Simulation summary

Calculations on MgHgCd2Se4 in I-42m with r²SCAN+rVV10 yield a hole eff. mass (ab plane) of 0.86 m0 and a m_h* along c of 0.85 m0.
Calculations on La12SnGe5 in Immm with r2SCAN yield a density of states at the Fermi level of 0.69 per eV per atom.
Calculations on NaCl-type terbium monosulfide with r2SCAN yield an interband ε_2 at 0.5 eV of 4.4, an interband ε_2 at 0.75 eV of 1.9, an interband ε_2 at 1 eV of 1.2, an interband ε_2 at 1.25 eV of 1.2, an interband ε_2 at 1.5 eV of 1.1 and an interband ε_2 at 2 eV of 0.97.
With r2SCAN, we obtain for La2Ru2Ge2C in C2/m a heat of formation of -0.7 eV/atom.